compound & symmetry & method & reflectance at 450 nm [%] & reflectance at 550 nm [%] & reflectance at 633 nm [%] & reflectance at 650 nm [%] \\
\hline
Ba$_{4}$LaSn$_{3}$O$_{12}$ (barium lanthanum tin oxide) & Im$\bar{3}$m, #229 & r2SCAN & 11 & 9 & 9 & 8 \\
Y$_{2}$CdGe$_{2}$ (yttrium cadmium germanide) & P4/mbm, #127 & r2SCAN & 50 & 50 & 48 & 47 \\